{"formula": "Si(110), with one H on each top Si atom, then modified (added H: 9.6 per nm²)", "case": "recoil ejection of SiH3 from the surface, kick along the outward normal to the group SiH3 as a whole, which has 1 Si-Si bond to the surface and whose Si lies 2.44 Å below the highest atom, 1.25 nm² cell at 0 K", "xc": "r2SCAN+rVV10 on r2SCAN geometries", "remark": "the same calculation in r2SCAN missed its lab check on differences between elements' cohesive energies", "unrelaxed removal energy of neutral SiH₃ (all atoms fixed) [eV]": 3.34}
{"formula": "fluorinated monoclinic HfO₂(1̄11) at a coverage of 18.3 F nm⁻²", "case": "recoil ejection of O from the surface, O recoil perpendicular to and away from the surface, site 1.84 Å below the outermost atom, 3 O–Hf surface bonds, cell area 1.31 nm², 0 K", "xc": "HSE06 on r2SCAN geometries", "remark": "not checked against measurements", "single-point removal energy of neutral O with no geometry optimization [eV]": 9.54}